Relaxed structures from a DFT study of a free-standing (010) film of 10 cation layers cut from θ (C2/m) Al2O3; indexed on a 11.8 × 2.9 × 5.6 Å cell, bare

They can include metastable forms, forms that only their symmetry keeps from distorting, and reference structures, such as a clean host or a free molecule. Many lattices were held, and may come from another functional. Learned potentials proposed many of the starting structures, and made any amorphous part.

A film (40 Al and 60 O atoms), relaxed in r2SCAN+rVV10:
100
Lattice="5.6099 0 0 2.7547 11.4199 0 0 0 29.8" pbc="T T F"
O 5.748 1.426 6.988
O 2.473 9.425 6.988
Al 8.293 11.135 7.302
Al 1.097 1.768 8.403
O 1.614 3.655 8.439
O 6.61 7.193 8.439
Al 7.125 9.082 8.403
O 6.884 11.002 8.452
O 4.092 11.267 8.452
Al 6.917 5.424 8.676
Al 4.099 0.736 9.72
Al 4.123 10.112 9.719
O 2.618 1.774 9.762
O 2.682 5.433 9.81
O 5.543 5.415 9.81
O 5.604 9.074 9.761
O 5.592 1.704 9.884
O 2.629 9.145 9.883
Al 2.657 3.599 9.98
Al 5.567 7.249 9.98
Al 5.469 4.38 11.229
Al 2.755 6.468 11.228
O 4.139 11.074 11.232
O 6.839 11.193 11.233
Al 1.197 1.495 11.276
O 1.386 3.444 11.331
O 3.921 3.59 11.286
O 4.303 7.258 11.287
O 6.838 7.404 11.331
Al 7.026 9.352 11.277
Al 4.116 0.74 12.697
O 5.672 1.543 12.737
O 2.594 1.691 12.713
O 5.559 5.354 12.708
O 2.664 5.493 12.707
O 5.63 9.157 12.712
O 2.552 9.303 12.737
Al 4.108 10.106 12.696
Al 2.761 3.628 12.763
Al 5.463 7.219 12.763
Al 1.256 1.511 14.165
O 1.429 3.445 14.182
O 3.956 3.584 14.181
Al 5.513 4.388 14.173
Al 2.711 6.458 14.173
O 4.268 7.263 14.181
O 6.796 7.401 14.182
Al 6.968 9.336 14.165
O 4.146 11.074 14.167
O 6.832 11.193 14.168
Al 4.139 0.748 15.626
O 5.696 1.553 15.618
O 2.614 1.692 15.617
Al 2.786 3.627 15.634
O 5.574 5.364 15.632
O 2.65 5.483 15.632
Al 5.438 7.221 15.634
O 5.611 9.155 15.617
O 2.529 9.294 15.618
Al 4.086 10.098 15.626
Al 1.281 1.509 17.036
Al 6.944 9.338 17.036
O 1.448 3.447 17.087
O 3.98 3.594 17.062
Al 5.536 4.397 17.103
Al 2.689 6.451 17.102
O 4.245 7.254 17.061
O 6.777 7.401 17.086
O 4.132 11.064 17.09
O 6.847 11.203 17.092
O 5.732 1.548 18.512
O 2.657 1.694 18.468
Al 2.844 3.643 18.522
Al 5.38 7.206 18.522
O 5.568 9.154 18.468
O 2.494 9.3 18.512
Al 4.183 0.759 18.571
O 5.567 5.364 18.566
O 2.657 5.484 18.566
Al 4.042 10.09 18.57
Al 1.385 1.539 19.819
Al 6.84 9.31 19.818
O 4.058 3.435 19.916
O 4.166 7.414 19.915
O 1.423 3.364 20.038
O 6.801 7.484 20.037
O 4.116 11.125 19.989
O 6.866 11.143 19.989
Al 5.551 4.403 20.079
Al 2.673 6.447 20.078
Al 5.491 11.135 21.122
O 2.703 5.293 21.347
O 5.52 5.557 21.348
O 2.429 1.484 21.359
Al 2.944 3.373 21.396
Al 5.28 7.478 21.396
O 5.797 9.365 21.359
Al 4.111 5.426 22.497
O 3.9 3.716 22.812
O 4.321 7.136 22.811

A film (40 Al and 60 O atoms), relaxed in r2SCAN+rVV10:
100
Lattice="5.6099 0 0 2.7547 11.4199 0 0 0 29.9" pbc="T T F"
O 5.74 1.464 6.988
O 2.464 9.464 6.978
Al 8.286 11.173 7.296
Al 1.091 1.804 8.402
O 1.606 3.686 8.438
O 6.602 7.224 8.432
Al 7.12 9.118 8.394
O 4.088 11.303 8.442
O 6.88 11.038 8.451
Al 6.909 5.453 8.672
Al 4.094 0.775 9.717
Al 4.118 10.152 9.712
O 2.614 1.81 9.758
O 5.538 5.446 9.811
O 2.678 5.464 9.801
O 5.6 9.11 9.755
O 5.588 1.74 9.884
O 2.626 9.181 9.873
Al 2.65 3.631 9.984
Al 5.559 7.281 9.968
Al 5.461 4.409 11.23
Al 2.746 6.497 11.218
O 4.132 11.117 11.223
O 6.831 11.235 11.232
Al 1.188 1.537 11.285
O 1.377 3.477 11.331
O 3.912 3.621 11.294
O 4.294 7.288 11.271
O 6.83 7.436 11.322
Al 7.017 9.393 11.259
Al 4.108 0.786 12.697
O 5.663 1.589 12.746
O 2.585 1.731 12.719
O 5.546 5.379 12.714
O 2.652 5.519 12.694
Al 5.452 7.246 12.737
O 5.618 9.196 12.698
O 2.544 9.348 12.718
Al 4.099 10.155 12.687
Al 2.752 3.657 12.78
O 4.247 7.287 14.145
Al 6.956 9.385 14.13
Al 1.242 1.563 14.195
O 1.416 3.479 14.191
O 3.938 3.613 14.212
Al 5.498 4.409 14.183
Al 2.692 6.479 14.156
O 6.78 7.43 14.159
O 4.14 11.129 14.153
O 6.824 11.245 14.171
Al 4.138 0.809 15.633
O 5.541 5.384 15.647
O 2.622 5.501 15.614
Al 5.419 7.243 15.568
O 5.595 9.193 15.575
O 2.529 9.338 15.57
Al 4.079 10.161 15.608
O 5.694 1.609 15.653
O 2.611 1.746 15.659
Al 2.767 3.651 15.693
Al 6.937 9.391 16.949
O 4.201 7.28 16.983
O 6.753 7.422 17.016
Al 1.274 1.573 17.141
O 1.412 3.501 17.115
Al 5.494 4.423 17.134
Al 2.659 6.454 17.075
O 4.132 11.125 17.072
O 6.838 11.238 17.079
O 3.921 3.674 17.184
Al 5.37 7.275 18.351
O 5.55 9.185 18.369
O 2.519 9.275 18.404
Al 4.028 10.155 18.529
Al 4.148 0.793 18.576
O 5.704 1.564 18.553
O 2.667 1.77 18.585
O 5.537 5.457 18.583
O 2.648 5.558 18.6
Al 2.733 3.665 18.687
Al 6.859 9.325 19.655
O 4.205 7.525 19.819
O 6.782 7.509 19.834
O 6.794 11.048 19.895
O 1.374 3.484 19.959
Al 2.708 6.619 19.997
O 4.051 11.052 20.012
Al 5.629 4.544 20.109
Al 1.071 1.612 20.19
O 3.986 3.821 20.297
Al 5.454 11.01 21.044
Al 5.458 7.482 21.076
O 5.39 1.634 21.338
O 5.825 9.236 21.351
O 2.546 1.28 21.455
O 5.334 5.743 21.489
O 2.605 6.141 21.629
Al 3.922 2.363 21.701
Al 3.743 4.926 21.95
O 3.728 3.561 22.922
